Computed values

A C atom (in a molecule with no bond to the surface; bonded to 2 C and 2 Co) of intact adsorbed dicobalt hexacarbonyl tert-butylacetylene on CH<sub>3</sub>-functionalized a-SiO<sub>2</sub> with 4.1 Si-CH<sub>3</sub> sites per nm² (coverage 0.69 per nm²) was studied in r2SCAN+rVV10 (remark: one small patch, and a learned potential made the glass), where its shortest bond length C-C equals 1.34 Å, its longest bond length C-C equals 1.50 Å, its bond length C-Co equals 1.97 Å and its height above the adsorbate-free surface's top heavy atom equals 2.2 Å. A C atom (bonded to 2 C and F) of intact adsorbed hexafluorobutadiene on clean (001)-oriented C54 TiSi<sub>2</sub> surface (coverage 0.64 per nm²) was studied in r2SCAN+rVV10 (remark: the thin slab distorts; the surface is metastable, as it has a lower form; at best metastable, as a reacted form is lower), where its shortest bond length C-C equals 1.34 Å, its longest bond length C-C equals 1.45 Å, its bond length C-F equals 1.35 Å and its height above the adsorbate-free surface's top heavy atom equals 3.1 Å.